Computed values

| Crystal | Space group | Theory | Electrical resistivity at 300 K [μΩ·cm] | experiment |
|---|---|---|---|---|
| tetragonal CaRhN | P42/mmc, no. 131 | DFT (PBEsol) | 14.0 | - |
| Y4P3Se | Pm-3m | DFT (r2SCAN) | 17.7 | - |
| NbW | P4/nmm | DFT (r2SCAN) | 5.5 | - |
| Li2Pt2H3 | Cmmm | DFT (r2SCAN) | 4.2 | - |
| Mg3In2B2 | P-6m2 | DFT (PBEsol) | 9.3 | - |
| cubic Laves phase CaAl2 | - | DFT (r2SCAN) | 10.1 | - |
| monoclinic YbBe2Si2 | C2/m, no. 12 | DFT (r2SCAN) | 20.4 | - |
| hexagonal NbAu2 | P6/mmm, no. 191 | DFT (PBEsol) | 15.3 | - |
| hexagonal RhIrB2 | P-6m2, no. 187 | DFT (PBEsol) | 7.0 | - |
| tetragonal LaNiGeH | P4/nmm, no. 129 | DFT (r2SCAN) | 46.2 | - |
| tetragonal MgPt4AlSi | P4/mmm, no. 123 | DFT (r2SCAN) | 4.7 | - |
| tetragonal LaTcSi | P4/nmm, no. 129 | DFT (r2SCAN) | 74.8 | - |
| tetragonal MgPd5Se | P4/mmm, no. 123 | DFT (r2SCAN) | 27.3 | - |
| MAX-phase Ti2GaN | - | DFT (r2SCAN) | 21.9 | - |
| trigonal Ti4In2CN | P-3m1, no. 164 | DFT (r2SCAN) | 25.4 | - |
| hexagonal ScRu6P4 | P-6m2, no. 187 | DFT (r2SCAN) | 47.8 | - |
| L12 TiAl3 | Pm-3m | DFT (r2SCAN) | 10.8 | TiAl3 (phase not stated): resistivity 16.5 μΩ cm (fused sample) |
| cubic YMg2Cd | F-43m, no. 216 | DFT (r2SCAN) | 13.9 | - |
| Ca3HgN | Pm-3m | DFT (r2SCAN) | 26.5 | - |
| cubic NaWO3 | Im-3, no. 204 | DFT (r2SCAN) | 7.7 | - |
| tetragonal NiPtZn2 | I4/mmm, no. 139 | DFT (r2SCAN) | 3.9 | - |
| hexagonal Hf2BTe | P63/mmc, no. 194 | DFT (PBEsol) | 27.4 | - |
| cubic ZrNiBi | F-43m, no. 216 | DFT (r2SCAN) | 52.0 | - |
| MAX-phase Ta2GaC | - | DFT (PBEsol) | 17.8 | - |
| Na3BaSrN | P3m1 | DFT (r2SCAN) | 10.1 | - |
| Cu3Au-type PdCu3 | - | DFT (r2SCAN) | 2.8 | - |
| PtOsO4 | Cmmm | DFT (PBEsol) | 93.1 | - |
| cubic SrCaRhH6 | F-43m, no. 216 | DFT (r2SCAN) | 17.4 | - |
| rhombohedral Y3H2S2 | R-3m, no. 166 | DFT (r2SCAN) | 29.9 | - |
| LaOsN2 | P4/mmm | DFT (r2SCAN) | 12.1 | - |
| zeta-Ta4C3 | R-3m | DFT (PBEsol) | 21.7 | TaC0.75 (alloy, γ, Fm-3m): resistivity 110.8 μΩ cm |
| cubic NbMo | Pm-3m, no. 221 | DFT (PBEsol) | 4.2 | - |